diamond cubic Si, C–S defect pair (Cᵢ–S_Si), charge +1, spin 1/2, about Cs symmetry, nucleus: Si with 4 Si at 2.35 to 2.36 Å, 3.37 Å from the atom with the most spin, mean of 2 alike | PBEsol on HSE06 geometries (remark: another electronic state than HSE06's) | Voronoi spin population of the atom: 0.014 electrons